| crystal | symmetry | system | theory | remark | binding energy E$_{b}$ (positive values indicate an attractive interaction) [eV] |
|---|---|---|---|---|---|
| cubic Cu | Fm$\bar{3}$m, cubic | Mg_Cu-B_i pair, 108-site cell, d$_{pair}$ = 2.90 Å, 3 host neighbors in common, CN(B–Cu) = 6 | DFT (r2SCAN) | not checked against measurements; the lone B has another site of nearly the same energy | 0.190 |